ωB97X-D3(BJ) run on gaseous WO2Me2⁺, doublet, cation of: dimethyldioxotungsten finished: θ(O–W–O) = 106 deg